DFT results

Within r2SCAN, MgLaRhGe2 [I-4m2] is found to have a cell volume per atom of 19.8 Å3/atom.